Calculations on conduction electrons in rhombohedral germanium(II) selenide (R-3m, rhombohedral) with r²SCAN + SOC (remark: The undoped crystal's own electrons and holes change the coefficient by 10 μV/K or more up to 10¹⁹ per cm³ at 300 K, up to 10²⁰ at 600 K and up to 10²⁰ at 900 K, and the second set's often at heavier doping and lower temperature too. Those values hang on the gap, and on giving electrons and holes the same relaxation time. r2SCAN usually makes a gap too narrow. HSE06 gives these bands a gap of 0.19 eV) yield a peak relaxation-time-normalized power factor at room temperature of 19 ×10¹⁰ W/(m K² s), a peak relaxation-time-normalized power factor at 600 K of 49 ×10¹⁰ W/(m K² s) and a peak relaxation-time-normalized power factor at 900 K of 87 ×10¹⁰ W/(m K² s). Calculations on monoclinic CaZnF<sub>5</sub> (C2/c, monoclinic) with DFT-r2SCAN (remark: has imaginary modes; without LO-TO splitting) yield a maximum zone-center phonon frequency (no LO-TO splitting) of 577 1/cm.